Simulation summary

When Fe (Im-3m) is measured, the ordered moment is 2.22 μB (bcc, for Fe, polarised neutron diffraction).
Q: What does DFT (LDA) give for bcc Fe [Im-3m]?
A: The density of states within about 0.2 eV of the Fermi level is 0.988 states/eV per atom, the mean Fermi velocity is 4.263 10⁵ m/s, the spin polarisation near the Fermi level is 35.69 % and the largest spin moment on one atom is 1.999 μB.